Relaxed structures from a DFT study of Ag substituting for Ir at the Σ5 (310)[001] symmetric tilt grain boundary in CsCl-type IrAl

They can include metastable forms and reference structures, such as a clean host or a free molecule. Learned potentials proposed many of the starting structures, and made any amorphous part.

A slab (1 Ag, 78 Al and 77 Ir atoms), relaxed in r2SCAN with the first 24 atoms held:
156
Lattice="8.9808 0 0 0 9.4666 0 0 0 38.58" pbc="T T F"
Al 1.499 7.913 16.852
Al 4.492 7.913 16.852
Al 7.486 7.913 16.852
Al 1.499 1.309 17.515
Al 4.492 1.309 17.515
Al 7.486 1.309 17.515
Ir 0.002 5.98 17.542
Ir 2.995 5.98 17.542
Ir 5.989 5.98 17.542
Al 1.499 4.112 18.808
Al 4.492 4.112 18.808
Al 7.486 4.112 18.808
Ir 0.002 9.014 18.815
Ir 2.995 9.014 18.815
Ir 5.989 9.014 18.815
Al 1.499 1.297 20.113
Al 4.492 1.297 20.113
Al 7.486 1.297 20.113
Ir 0.002 5.979 20.097
Ir 2.995 5.979 20.097
Ir 5.989 5.979 20.097
Al 1.499 7.908 20.777
Al 4.492 7.908 20.777
Al 7.486 7.908 20.777
Al 1.501 5.065 6.491
Al 4.495 5.065 6.49
Al 7.488 5.065 6.49
Ir 0.005 3.241 7.345
Ir 2.999 3.241 7.345
Ir 5.993 3.241 7.345
Al 1.5 1.296 8.037
Al 4.494 1.296 8.037
Al 7.488 1.296 8.037
Ir 0.003 6.147 8.191
Ir 2.997 6.147 8.191
Ir 5.991 6.147 8.191
Al 1.5 4.26 9.11
Al 4.494 4.26 9.11
Al 7.488 4.26 9.11
Ir 0.002 8.995 9.115
Ir 2.995 8.995 9.115
Ir 5.989 8.995 9.115
Al 1.5 7.113 9.977
Al 4.493 7.113 9.977
Al 7.487 7.113 9.977
Ir 0.004 2.336 10.098
Ir 2.997 2.336 10.098
Ir 5.991 2.336 10.098
Al 1.5 0.413 10.931
Al 4.493 0.413 10.931
Al 7.487 0.413 10.931
Ir 0.003 5.186 11.028
Ir 2.997 5.186 11.027
Ir 5.99 5.186 11.027
Al 1.5 3.263 11.93
Al 4.493 3.263 11.929
Al 7.487 3.263 11.93
Ir 0.003 7.989 11.965
Ir 2.996 7.99 11.965
Ir 5.99 7.99 11.965
Ir 0.002 1.346 12.907
Ir 2.996 1.346 12.907
Ir 5.99 1.346 12.907
Al 1.499 6.107 12.904
Al 4.493 6.107 12.904
Al 7.487 6.107 12.904
Ir 0.003 4.19 13.834
Ir 2.996 4.191 13.834
Ir 5.99 4.19 13.834
Al 1.499 8.906 13.831
Al 4.493 8.906 13.831
Al 7.486 8.906 13.831
Al 1.499 2.299 14.801
Al 4.493 2.299 14.8
Al 7.486 2.299 14.801
Ir 0.002 7.035 14.796
Ir 2.996 7.035 14.795
Ir 5.989 7.035 14.795
Ir 0.002 0.338 15.743
Ir 2.996 0.338 15.743
Ir 5.989 0.338 15.743
Al 1.499 5.123 15.734
Al 4.493 5.124 15.734
Al 7.486 5.123 15.734
Ir 0.002 3.208 16.716
Ir 2.997 3.208 16.715
Ir 5.989 3.208 16.715
Ir 0.002 3.201 20.896
Ir 2.994 3.202 20.905
Ir 5.99 3.202 20.904
Ir 0.002 0.331 21.893
Ir 2.995 0.331 21.891
Ir 5.989 0.331 21.89
Al 1.501 5.122 21.893
Al 4.492 5.121 21.895
Al 7.484 5.122 21.893
Al 1.499 2.294 22.809
Al 4.493 2.296 22.811
Al 7.486 2.294 22.809
Ir 0.002 7.031 22.859
Ir 2.996 7.031 22.856
Ir 5.988 7.031 22.856
Ir 0.002 4.181 23.779
Ir 2.996 4.187 23.792
Ir 5.99 4.187 23.791
Al 1.498 8.891 23.812
Al 4.492 8.893 23.81
Al 7.486 8.891 23.812
Ir 0.002 1.346 24.717
Ir 2.994 1.348 24.709
Ir 5.99 1.348 24.709
Al 1.5 6.1 24.73
Al 4.492 6.102 24.739
Al 7.485 6.1 24.73
Al 1.498 3.265 25.674
Al 4.492 3.268 25.681
Al 7.487 3.265 25.674
Ir 0.002 7.98 25.715
Ir 2.995 7.986 25.71
Ir 5.989 7.986 25.71
Al 4.493 0.43 26.643
Ir 0.002 5.177 26.621
Ir 2.991 5.158 26.615
Ir 5.994 5.159 26.615
Al 1.493 0.42 26.658
Al 7.492 0.42 26.657
Ir 2.992 2.344 27.532
Ir 5.993 2.344 27.531
Ir 0.002 2.352 27.533
Al 1.498 7.034 27.675
Al 4.493 7.043 27.672
Al 7.489 7.034 27.676
Ir 0.003 8.928 28.52
Ir 3 8.978 28.502
Ir 5.986 8.978 28.501
Al 1.486 4.279 28.562
Al 4.492 4.292 28.584
Al 7.498 4.28 28.562
Al 1.516 1.417 29.476
Al 7.469 1.417 29.476
Al 4.493 1.473 29.463
Ir 2.964 6.175 29.494
Ir 6.021 6.175 29.493
Ag 0.004 6.069 29.996
Ir 0.001 3.268 30.359
Ir 2.978 3.359 30.363
Ir 6.005 3.359 30.363
Al 1.643 8.044 30.582
Al 4.492 7.952 30.576
Al 7.343 8.045 30.579
Ir 0.002 0.392 31.241
Ir 3.047 0.494 31.267
Ir 5.937 0.493 31.267
Al 7.487 2.25 32.089
Al 1.496 2.25 32.088
Al 4.493 2.371 32.094

A slab (1 Ag, 78 Al and 77 Ir atoms), relaxed in r2SCAN with the first 24 atoms held:
156
Lattice="8.9808 0 0 0 9.4666 0 0 0 38.58" pbc="T T F"
Al 1.499 7.913 16.852
Al 4.492 7.913 16.852
Al 7.486 7.913 16.852
Al 1.499 1.309 17.515
Al 4.492 1.309 17.515
Al 7.486 1.309 17.515
Ir 0.002 5.98 17.542
Ir 2.995 5.98 17.542
Ir 5.989 5.98 17.542
Al 1.499 4.112 18.808
Al 4.492 4.112 18.808
Al 7.486 4.112 18.808
Ir 0.002 9.014 18.815
Ir 2.995 9.014 18.815
Ir 5.989 9.014 18.815
Al 1.499 1.297 20.113
Al 4.492 1.297 20.113
Al 7.486 1.297 20.113
Ir 0.002 5.979 20.097
Ir 2.995 5.979 20.097
Ir 5.989 5.979 20.097
Al 1.499 7.908 20.777
Al 4.492 7.908 20.777
Al 7.486 7.908 20.777
Al 1.501 5.067 6.49
Al 4.495 5.068 6.49
Al 7.488 5.068 6.49
Ir 0.005 3.243 7.344
Ir 2.999 3.243 7.344
Ir 5.993 3.243 7.344
Al 1.5 1.299 8.037
Al 4.494 1.299 8.037
Al 7.488 1.299 8.037
Ir 0.003 6.149 8.191
Ir 2.997 6.149 8.191
Ir 5.991 6.149 8.191
Al 1.5 4.262 9.109
Al 4.494 4.263 9.109
Al 7.488 4.263 9.109
Ir 0.002 8.997 9.114
Ir 2.995 8.997 9.114
Ir 5.989 8.997 9.114
Al 1.5 7.115 9.977
Al 4.493 7.115 9.977
Al 7.487 7.115 9.977
Ir 0.003 2.338 10.097
Ir 2.997 2.338 10.097
Ir 5.991 2.338 10.097
Al 1.5 0.416 10.93
Al 4.493 0.416 10.93
Al 7.487 0.416 10.93
Ir 0.003 5.188 11.027
Ir 2.997 5.188 11.027
Ir 5.99 5.188 11.027
Al 1.5 3.265 11.929
Al 4.493 3.265 11.929
Al 7.487 3.265 11.929
Ir 0.003 7.991 11.964
Ir 2.996 7.992 11.964
Ir 5.99 7.991 11.964
Ir 0.002 1.348 12.906
Ir 2.996 1.348 12.907
Ir 5.99 1.348 12.907
Al 1.499 6.109 12.904
Al 4.493 6.109 12.904
Al 7.487 6.109 12.904
Ir 0.003 4.192 13.833
Ir 2.996 4.192 13.833
Ir 5.99 4.192 13.833
Al 1.499 8.908 13.83
Al 4.493 8.908 13.83
Al 7.487 8.908 13.83
Al 1.499 2.3 14.8
Al 4.493 2.3 14.8
Al 7.487 2.3 14.8
Ir 0.002 7.036 14.795
Ir 2.996 7.037 14.795
Ir 5.989 7.037 14.795
Ir 0.002 0.339 15.743
Ir 2.996 0.339 15.743
Ir 5.989 0.339 15.743
Al 1.499 5.124 15.733
Al 4.493 5.125 15.733
Al 7.486 5.124 15.733
Ir 0.003 3.208 16.715
Ir 2.996 3.209 16.715
Ir 5.989 3.209 16.715
Ir 0.002 3.205 20.907
Ir 2.995 3.204 20.905
Ir 5.989 3.204 20.904
Ir 0.002 0.327 21.88
Ir 2.996 0.335 21.893
Ir 5.988 0.335 21.892
Al 1.499 5.124 21.899
Al 4.492 5.123 21.899
Al 7.485 5.124 21.899
Al 1.499 2.299 22.81
Al 4.493 2.302 22.813
Al 7.486 2.299 22.81
Ir 0.002 7.032 22.857
Ir 2.996 7.033 22.856
Ir 5.989 7.033 22.856
Ir 0.002 4.191 23.797
Ir 2.996 4.188 23.794
Ir 5.989 4.188 23.794
Al 1.5 8.896 23.805
Al 4.492 8.899 23.807
Al 7.485 8.896 23.805
Ir 0.002 1.348 24.693
Ir 2.996 1.357 24.718
Ir 5.989 1.357 24.718
Al 1.501 6.104 24.741
Al 4.493 6.102 24.744
Al 7.484 6.104 24.741
Al 1.496 3.267 25.685
Al 4.493 3.272 25.695
Al 7.49 3.267 25.685
Ir 0.002 7.993 25.707
Ir 2.998 7.994 25.703
Ir 5.986 7.993 25.703
Al 1.499 0.439 26.645
Al 7.487 0.438 26.646
Ir 0.003 5.16 26.621
Ir 2.994 5.159 26.617
Ir 5.993 5.159 26.617
Al 4.493 0.442 26.655
Ir 0.003 2.355 27.56
Ir 2.989 2.364 27.56
Ir 5.997 2.364 27.559
Al 1.512 7.063 27.645
Al 7.475 7.063 27.646
Al 4.493 7.046 27.672
Ir 0.003 9.009 28.501
Ir 2.996 8.983 28.492
Ir 5.991 8.982 28.491
Al 1.451 4.275 28.616
Al 4.493 4.295 28.612
Al 7.538 4.275 28.615
Al 1.492 1.449 29.484
Al 4.494 1.448 29.464
Al 7.495 1.449 29.483
Ir 0.004 6.235 29.454
Ir 2.982 6.16 29.479
Ir 6.005 6.159 29.478
Ir 2.951 3.329 30.41
Ir 6.038 3.331 30.407
Al 1.509 7.963 30.535
Al 7.48 7.964 30.533
Al 4.494 7.891 30.559
Ag 0.005 3.889 30.964
Ir 3.028 0.404 31.227
Ir 5.963 0.403 31.226
Ir 0.003 0.48 31.27
Al 4.496 2.256 32.095
Al 1.608 2.155 32.169
Al 7.379 2.155 32.17

A slab (1 Ag, 78 Al and 77 Ir atoms), relaxed in r2SCAN with the first 24 atoms held:
156
Lattice="8.9808 0 0 0 9.4666 0 0 0 38.58" pbc="T T F"
Al 1.499 7.913 16.852
Al 4.492 7.913 16.852
Al 7.486 7.913 16.852
Al 1.499 1.309 17.515
Al 4.492 1.309 17.515
Al 7.486 1.309 17.515
Ir 0.002 5.98 17.542
Ir 2.995 5.98 17.542
Ir 5.989 5.98 17.542
Al 1.499 4.112 18.808
Al 4.492 4.112 18.808
Al 7.486 4.112 18.808
Ir 0.002 9.014 18.815
Ir 2.995 9.014 18.815
Ir 5.989 9.014 18.815
Al 1.499 1.297 20.113
Al 4.492 1.297 20.113
Al 7.486 1.297 20.113
Ir 0.002 5.979 20.097
Ir 2.995 5.979 20.097
Ir 5.989 5.979 20.097
Al 1.499 7.908 20.777
Al 4.492 7.908 20.777
Al 7.486 7.908 20.777
Al 1.483 4.964 6.523
Al 4.512 4.966 6.521
Al 7.489 5.117 6.474
Ir 6.038 3.249 7.357
Ir 8.938 3.249 7.358
Al 7.486 1.253 8.028
Al 1.451 1.386 8.103
Al 4.545 1.385 8.102
Ir 2.998 6.043 8.129
Ir 0.011 6.139 8.205
Ir 5.983 6.138 8.204
Al 1.524 4.21 9.072
Al 4.471 4.209 9.072
Al 7.488 4.288 9.139
Ir 0.006 8.992 9.125
Ir 5.985 8.993 9.127
Ir 2.998 9.096 9.092
Al 1.538 7.13 9.938
Al 4.456 7.129 9.938
Al 7.487 7.113 9.979
Ir 5.997 2.346 10.104
Ir 8.978 2.345 10.105
Ir 2.997 2.377 10.069
Al 1.5 0.423 10.943
Al 4.493 0.423 10.944
Al 7.487 0.414 10.937
Ir 0.015 5.192 11.025
Ir 2.997 5.196 11.003
Ir 5.979 5.191 11.025
Al 1.502 3.268 11.931
Al 4.491 3.269 11.931
Al 7.487 3.28 11.939
Ir 2.997 7.993 11.946
Ir 0.008 7.991 11.961
Ir 5.985 7.991 11.961
Ir 0.003 1.35 12.909
Ir 2.996 1.343 12.918
Ir 5.99 1.351 12.909
Al 1.504 6.109 12.895
Al 4.488 6.109 12.895
Al 7.487 6.109 12.895
Ir 0.004 4.195 13.835
Ir 2.996 4.192 13.825
Ir 5.988 4.195 13.835
Al 1.5 8.907 13.83
Al 4.492 8.906 13.83
Al 7.486 8.905 13.825
Al 1.499 2.298 14.803
Al 4.493 2.298 14.803
Al 7.487 2.302 14.803
Ir 0.003 7.036 14.792
Ir 2.996 7.036 14.789
Ir 5.989 7.036 14.792
Ir 0.002 0.338 15.743
Ir 5.989 0.338 15.743
Al 1.5 5.126 15.732
Al 4.492 5.126 15.732
Al 7.486 5.126 15.733
Ir 2.996 0.332 15.753
Ir 0.003 3.209 16.716
Ir 2.996 3.208 16.714
Ir 5.989 3.209 16.716
Ir 0.002 3.203 20.904
Ir 2.995 3.203 20.906
Ir 5.989 3.203 20.906
Ir 0.002 0.331 21.889
Ir 2.995 0.332 21.892
Ir 5.989 0.332 21.891
Al 1.499 5.12 21.896
Al 4.492 5.12 21.896
Al 7.485 5.12 21.896
Al 1.499 2.296 22.811
Al 4.492 2.296 22.812
Al 7.486 2.295 22.811
Ir 0.002 7.03 22.853
Ir 2.996 7.03 22.853
Ir 5.989 7.03 22.853
Ir 0.002 4.183 23.788
Ir 2.996 4.184 23.793
Ir 5.989 4.184 23.794
Al 1.499 8.892 23.806
Al 4.492 8.892 23.808
Al 7.485 8.892 23.806
Ir 0.002 1.345 24.708
Ir 2.996 1.347 24.714
Ir 5.989 1.347 24.713
Al 1.499 6.099 24.731
Al 4.493 6.098 24.734
Al 7.486 6.099 24.731
Al 1.5 3.26 25.682
Al 4.493 3.26 25.686
Al 7.486 3.26 25.683
Ir 0.002 7.983 25.701
Ir 2.996 7.983 25.703
Ir 5.989 7.983 25.703
Ir 0.002 5.151 26.602
Ir 2.993 5.156 26.61
Ir 5.992 5.157 26.611
Al 1.5 0.42 26.651
Al 4.493 0.421 26.654
Al 7.485 0.42 26.651
Ir 0.003 2.34 27.534
Ir 2.993 2.336 27.545
Ir 5.993 2.336 27.545
Al 1.491 7.043 27.656
Al 4.493 7.04 27.66
Al 7.494 7.043 27.657
Ir 0.003 8.967 28.495
Ir 2.998 8.96 28.502
Ir 5.989 8.96 28.502
Al 1.492 4.291 28.588
Al 4.493 4.272 28.561
Al 7.493 4.291 28.588
Al 1.492 1.407 29.47
Al 4.493 1.417 29.475
Al 7.494 1.407 29.47
Ir 0.002 6.172 29.479
Ir 2.994 6.159 29.479
Ir 5.992 6.159 29.48
Ir 0.002 3.302 30.364
Ir 2.984 3.315 30.364
Ir 6.001 3.314 30.364
Al 1.51 7.931 30.564
Al 4.492 7.943 30.578
Al 7.478 7.931 30.563
Ir 0.003 0.403 31.247
Ir 2.998 0.432 31.252
Ir 5.988 0.432 31.251
Ag 4.491 5.247 31.707
Al 1.488 2.238 32.085
Al 7.498 2.237 32.084
Al 4.493 2.261 32.098

A slab (78 Al and 78 Ir atoms), relaxed in r2SCAN with the first 24 atoms held:
156
Lattice="8.9808 0 0 0 9.4666 0 0 0 38.58" pbc="T T F"
Al 1.499 7.913 16.852
Al 4.492 7.913 16.852
Al 7.486 7.913 16.852
Al 1.499 1.309 17.515
Al 4.492 1.309 17.515
Al 7.486 1.309 17.515
Ir 0.002 5.98 17.542
Ir 2.995 5.98 17.542
Ir 5.989 5.98 17.542
Al 1.499 4.112 18.808
Al 4.492 4.112 18.808
Al 7.486 4.112 18.808
Ir 0.002 9.014 18.815
Ir 2.995 9.014 18.815
Ir 5.989 9.014 18.815
Al 1.499 1.297 20.113
Al 4.492 1.297 20.113
Al 7.486 1.297 20.113
Ir 0.002 5.979 20.097
Ir 2.995 5.979 20.097
Ir 5.989 5.979 20.097
Al 1.499 7.908 20.777
Al 4.492 7.908 20.777
Al 7.486 7.908 20.777
Al 1.484 4.963 6.523
Al 4.512 4.965 6.521
Al 7.489 5.117 6.474
Ir 6.039 3.248 7.357
Ir 8.938 3.248 7.357
Al 7.486 1.252 8.027
Al 1.451 1.385 8.103
Al 4.545 1.385 8.103
Ir 2.998 6.042 8.13
Ir 0.011 6.138 8.205
Ir 5.983 6.137 8.205
Al 1.524 4.209 9.072
Al 4.471 4.209 9.072
Al 7.488 4.287 9.139
Ir 0.006 8.991 9.125
Ir 5.986 8.992 9.127
Ir 2.998 9.095 9.092
Al 1.538 7.129 9.938
Al 4.456 7.128 9.938
Al 7.487 7.112 9.979
Ir 5.997 2.345 10.104
Ir 8.978 2.345 10.104
Ir 2.997 2.376 10.069
Al 1.5 0.422 10.943
Al 4.493 0.422 10.944
Al 7.487 0.413 10.937
Ir 0.016 5.191 11.025
Ir 2.997 5.195 11.003
Ir 5.979 5.19 11.026
Al 1.502 3.268 11.931
Al 4.491 3.268 11.932
Al 7.488 3.279 11.939
Ir 2.997 7.992 11.947
Ir 0.008 7.99 11.961
Ir 5.985 7.99 11.961
Ir 0.003 1.349 12.908
Ir 2.997 1.342 12.918
Ir 5.99 1.35 12.909
Al 1.504 6.108 12.895
Al 4.489 6.108 12.895
Al 7.487 6.108 12.895
Ir 0.005 4.194 13.835
Ir 2.997 4.191 13.826
Ir 5.988 4.194 13.836
Al 1.5 8.906 13.83
Al 4.492 8.906 13.831
Al 7.487 8.905 13.825
Al 1.499 2.298 14.803
Al 4.493 2.298 14.803
Al 7.487 2.301 14.802
Ir 0.003 7.035 14.792
Ir 2.996 7.035 14.79
Ir 5.989 7.035 14.792
Ir 0.002 0.338 15.743
Ir 5.989 0.338 15.743
Al 1.5 5.125 15.732
Al 4.492 5.125 15.733
Al 7.487 5.125 15.733
Ir 2.996 0.331 15.753
Ir 0.004 3.209 16.715
Ir 2.996 3.208 16.715
Ir 5.989 3.209 16.717
Ir 0.001 3.2 20.905
Ir 2.997 3.203 20.911
Ir 5.988 3.203 20.911
Ir 0.002 0.329 21.89
Ir 2.995 0.331 21.895
Ir 5.989 0.331 21.894
Al 1.498 5.118 21.894
Al 4.492 5.119 21.896
Al 7.487 5.119 21.894
Al 1.499 2.291 22.814
Al 4.492 2.292 22.815
Al 7.486 2.291 22.813
Ir 0.002 7.029 22.85
Ir 2.996 7.029 22.853
Ir 5.988 7.029 22.853
Ir 0.002 4.179 23.787
Ir 2.996 4.182 23.798
Ir 5.989 4.182 23.798
Al 1.499 8.891 23.807
Al 4.492 8.892 23.808
Al 7.486 8.891 23.806
Ir 0.002 1.339 24.712
Ir 2.997 1.343 24.721
Ir 5.988 1.343 24.721
Al 1.496 6.1 24.722
Al 4.492 6.097 24.73
Al 7.488 6.1 24.722
Al 1.497 3.252 25.679
Al 4.492 3.252 25.686
Al 7.488 3.251 25.679
Ir 0.002 7.979 25.702
Ir 2.997 7.978 25.703
Ir 5.987 7.978 25.703
Ir 0.002 5.151 26.594
Ir 2.983 5.163 26.608
Ir 6.002 5.163 26.609
Al 1.504 0.405 26.66
Al 4.493 0.414 26.662
Al 7.481 0.404 26.66
Ir 0.002 2.33 27.529
Ir 2.981 2.323 27.549
Ir 6.005 2.324 27.549
Al 1.487 7.043 27.66
Al 4.493 7.038 27.663
Al 7.497 7.043 27.66
Al 4.493 4.25 28.48
Ir 3.004 8.939 28.514
Ir 5.983 8.939 28.514
Ir 0.003 8.958 28.502
Al 1.477 4.303 28.564
Al 7.507 4.303 28.564
Al 1.496 1.379 29.468
Al 4.493 1.422 29.476
Al 7.489 1.379 29.468
Ir 3.036 6.131 29.511
Ir 5.948 6.132 29.514
Ir 0.002 6.183 29.49
Ir 0.001 3.288 30.338
Ir 2.986 3.375 30.322
Ir 5.998 3.375 30.322
Al 1.539 7.953 30.56
Al 7.446 7.953 30.561
Al 4.492 7.805 30.88
Ir 0.003 0.401 31.25
Ir 3.041 0.464 31.26
Ir 5.946 0.463 31.259
Ir 4.49 5.122 31.548
Al 1.492 2.235 32.058
Al 7.493 2.234 32.059
Al 4.493 2.46 32.144

A slab (1 Ag, 78 Al and 77 Ir atoms), relaxed in r2SCAN with the first 24 atoms held:
156
Lattice="8.9808 0 0 0 9.4666 0 0 0 38.58" pbc="T T F"
Al 1.499 7.913 16.852
Al 4.492 7.913 16.852
Al 7.486 7.913 16.852
Al 1.499 1.309 17.515
Al 4.492 1.309 17.515
Al 7.486 1.309 17.515
Ir 0.002 5.98 17.542
Ir 2.995 5.98 17.542
Ir 5.989 5.98 17.542
Al 1.499 4.112 18.808
Al 4.492 4.112 18.808
Al 7.486 4.112 18.808
Ir 0.002 9.014 18.815
Ir 2.995 9.014 18.815
Ir 5.989 9.014 18.815
Al 1.499 1.297 20.113
Al 4.492 1.297 20.113
Al 7.486 1.297 20.113
Ir 0.002 5.979 20.097
Ir 2.995 5.979 20.097
Ir 5.989 5.979 20.097
Al 1.499 7.908 20.777
Al 4.492 7.908 20.777
Al 7.486 7.908 20.777
Al 7.489 5.11 6.472
Al 1.383 5.191 6.467
Al 4.613 5.192 6.465
Ag 2.999 3.149 7.008
Ir 0.012 3.265 7.313
Ir 5.986 3.265 7.312
Al 7.488 1.294 8.026
Al 1.407 1.279 8.064
Al 4.589 1.279 8.063
Ir 2.998 6.083 8.128
Ir 6.014 6.169 8.216
Ir 8.961 6.17 8.216
Al 1.483 4.271 9.089
Al 4.513 4.27 9.089
Al 7.488 4.268 9.111
Ir 6.008 8.99 9.132
Ir 8.966 8.99 9.131
Ir 2.998 9.059 9.097
Ir 2.998 2.384 10.025
Al 1.528 7.132 9.954
Al 4.466 7.131 9.954
Al 7.487 7.115 10.026
Ir 0.005 2.351 10.081
Ir 5.991 2.351 10.08
Al 1.503 0.427 10.93
Al 4.491 0.427 10.931
Al 7.487 0.427 10.945
Ir 0.009 5.194 11.028
Ir 2.997 5.2 10.997
Ir 5.986 5.194 11.028
Al 1.51 3.267 11.916
Al 4.484 3.267 11.916
Al 7.487 3.275 11.929
Ir 0.01 7.995 11.968
Ir 2.997 7.995 11.952
Ir 5.984 7.995 11.968
Ir 2.996 1.349 12.903
Ir 0.006 1.355 12.9
Ir 5.987 1.356 12.9
Al 1.504 6.111 12.899
Al 4.489 6.111 12.899
Al 7.487 6.112 12.907
Ir 0.005 4.193 13.829
Ir 2.997 4.193 13.819
Ir 5.987 4.194 13.829
Al 1.502 8.911 13.832
Al 4.49 8.911 13.832
Al 7.487 8.91 13.828
Al 1.5 2.302 14.8
Al 4.492 2.302 14.799
Al 7.487 2.304 14.799
Ir 0.004 7.038 14.795
Ir 2.996 7.037 14.792
Ir 5.988 7.038 14.795
Ir 0.002 0.341 15.74
Ir 2.996 0.336 15.748
Ir 5.989 0.342 15.74
Al 1.499 5.125 15.731
Al 4.492 5.125 15.731
Al 7.486 5.125 15.731
Ir 0.004 3.208 16.714
Ir 2.996 3.208 16.712
Ir 5.989 3.208 16.714
Ir 0.001 3.203 20.904
Ir 2.995 3.203 20.904
Ir 5.989 3.203 20.904
Ir 0.002 0.332 21.89
Ir 2.995 0.332 21.891
Ir 5.989 0.332 21.89
Al 1.499 5.121 21.896
Al 4.492 5.121 21.896
Al 7.486 5.121 21.896
Al 1.499 2.297 22.811
Al 4.492 2.297 22.811
Al 7.486 2.297 22.811
Ir 0.002 7.031 22.853
Ir 2.995 7.03 22.853
Ir 5.989 7.031 22.853
Ir 0.002 4.184 23.79
Ir 2.995 4.184 23.79
Ir 5.989 4.184 23.79
Al 1.499 8.892 23.808
Al 4.492 8.892 23.808
Al 7.486 8.892 23.808
Ir 0.002 1.347 24.709
Ir 2.996 1.348 24.71
Ir 5.989 1.347 24.709
Al 1.499 6.099 24.735
Al 4.492 6.099 24.734
Al 7.486 6.099 24.735
Al 1.499 3.262 25.684
Al 4.492 3.262 25.684
Al 7.486 3.262 25.683
Ir 0.002 7.983 25.703
Ir 2.996 7.983 25.703
Ir 5.989 7.983 25.703
Ir 0.002 5.152 26.606
Ir 2.996 5.152 26.606
Ir 5.989 5.152 26.606
Al 1.499 0.423 26.651
Al 4.493 0.423 26.651
Al 7.486 0.423 26.651
Ir 0.003 2.341 27.538
Ir 2.996 2.341 27.538
Ir 5.99 2.341 27.538
Al 1.499 7.041 27.661
Al 4.493 7.041 27.661
Al 7.486 7.041 27.661
Ir 0.003 8.968 28.495
Ir 2.996 8.968 28.495
Ir 5.99 8.968 28.495
Al 1.499 4.288 28.592
Al 4.493 4.287 28.592
Al 7.486 4.288 28.592
Al 1.5 1.417 29.471
Al 4.493 1.417 29.471
Al 7.487 1.417 29.471
Ir 0.002 6.164 29.475
Ir 2.995 6.164 29.475
Ir 5.989 6.164 29.475
Ir 0.003 3.307 30.368
Ir 2.997 3.308 30.368
Ir 5.99 3.307 30.368
Al 1.499 7.924 30.559
Al 4.493 7.924 30.559
Al 7.487 7.924 30.559
Ir 0.003 0.409 31.244
Ir 2.997 0.41 31.244
Ir 5.991 0.409 31.244
Al 1.5 2.238 32.083
Al 4.494 2.238 32.083
Al 7.487 2.238 32.083
